DFT results

Pd3In2Sb2 (P21/c)
functional: r2SCAN
DOS at the Fermi level: 0.31 per eV per atom

Ti2Co2Ag (P4/mbm, no. 127)
functional: r2SCAN
main component V_zz of the EFG tensor at Ti: 2.93 ×10²¹ V/m²
EFG asymmetry (Ti): 0.33
Ti quadrupolar coupling constant C_Q (absolute value): 17.5 MHz
highest Ti NQR frequency: 3.70 MHz
main component V_zz of the EFG tensor at Co: 3.44 ×10²¹ V/m²
EFG asymmetry (Co): 0.05

yttrium tantalate (P21/c, no. 14)
functional: r2SCAN
ΔE(VB1–VB2): 0.28 eV

BaYF5 (C2/c, no. 15)
functional: r2SCAN
effective hole mass m_h along the reciprocal axis a*: 3.8 m_0
effective mass of holes in the c direction: 8.4 m_0
effective hole mass parallel to b: 18 m_0

MgRu6As4 (P-6m2, no. 187)
functional: r2SCAN
mean Bader atomic volume of magnesium: 6.2 Å3
mean Bader atomic volume of ruthenium: 16.0 Å3
mean Bader atomic volume of arsenic: 15.6 Å3

Sc3Hf (Imm2, no. 44)
functional: r2SCAN
normalized volume derivative of the magnetic moment, (V/M)(dM/dV): 0.74
bulk modulus under hydrostatic loading: 67.5 GPa

Ti4Zn3Sn (Pmma, no. 51)
functional: r2SCAN
absolute local spin moment on Ti including SOC: 0.77 μ_B

Nb3ZnC (Cmcm, no. 63)
functional: r2SCAN
real part of the relative permittivity at 633 nm: 4.7
imaginary part of the dielectric function at 633 nm: 23

YScNiZn (F-43m, no. 216)
functional: r2SCAN
volume-specific absorption cross-section σ_abs/V of a small sphere in H₂O (400–700 nm): 22 μm²/μm³
volume-specific absorption cross-section σ_abs/V of a small sphere in H₂O (700–1350 nm): 11 μm²/μm³

Cs3La2CeTe6 (C2/m, no. 12)
functional: r²SCAN+rVV10
local magnetic moment on Ce: 1.04 μ_B

La3CuZn2 (Cmmm, no. 65)
functional: r2SCAN
volume-specific absorption cross-section σ_abs/V of a small sphere in H₂O (400–700 nm): 21 μm²/μm³
volume-specific absorption cross-section σ_abs/V of a small sphere in H₂O (700–1350 nm): 5.6 μm²/μm³

VO3 (C2/m)
functional: GW (G₀W₀@r²SCAN)
computed energy gap: 3.32 eV

CuAsO3 (R-3, no. 148)
functional: r2SCAN
maximum ρλ over the transport axes: 325 ×10⁻¹⁶ Ω m²

YNiAl4 (Cmcm, no. 63)
functional: r2SCAN
plasma frequency: 4.38 eV
root-mean-square Fermi velocity: 6.09 ×10⁵ m/s
ρ·λ: 16.8 ×10⁻¹⁶ Ω m²
lowest plasma frequency ω_p: 2.91 eV
max. plasma freq.: 5.14 eV
resistivity × MFP along the best axis: 12.4 ×10⁻¹⁶ Ω m²

Mn2NiSb6 (P-31m, no. 162), 121Sb Mössbauer parameters
functional: r2SCAN
Sb Mössbauer shift δ (w.r.t. InSb): -0.95 mm/s
Mössbauer quadrupole coupling of antimony: -6.97 mm/s
main component V_zz of the EFG tensor at Sb: 15.9 ×10²¹ V/m²
EFG asymmetry (Sb): 0.31

La4Ge2Sb (I-42d, no. 122)
functional: r2SCAN
bulk modulus: 52 GPa